Simulation summary

Compound; Symmetry; Functional; Remark; Bulk modulus B0 [GPa]
Ta₂VC₃; Immm; PET-OMat-S (machine-learned potential); -; 295
Sn3Ge5; P-43m; r2SCAN; -; 57
Mn₃Co; Pm3̄m; PBEsol; doubtful; 311
Fe₃Co₂Pt; P4/mmm; SevenNet-0 (machine-learned potential); -; 137
Ti₃SnO₈; C222; PBE; -; 171
TiNbCu4; Amm2; PET-OMAD-S (machine-learned potential); -; 153
Ge₃As₄; P4̄3m; LDA; -; 59
Lu₂VAsO₈; I4̄m2; PET-OMat-S (machine-learned potential); -; 137
Fe₂PtNi₉; P3̄m1; PBE; -; 198
ordered In₀.₂Al₀.₈Sb; R3m; PET-OMat-S (machine-learned potential); -; 45
Cd5SeTe4; R3m; bond-order (force field); -; 39
SnPbGe2Se4; Pm; rVV10; -; 28